Computed values

formation of solid tungsten from WBr5(g) and 5/2 BH3(g) with release of 5/2 BHBr2(g) and 5/2 H2(g) by ωB97M(2) with measured sublimation enthalpies (remark: the same calculation in ωB97M-V missed its lab check) → reaction enthalpy at 298 K -3.00 eV